{"formula": "cubic ordered Ga₀.₇₅Al₀.₂₅P", "sg": "P4̄3m, no. 215", "case": "Nb-for-Ga substitution, chemically ordered alloy", "xc": "DD-RSH-CAM", "minimum Nb–P interatomic distance in charge state -1 [Å]": 2.43, "off-center displacement of Nb (charge state -1) [Å]": 0.15}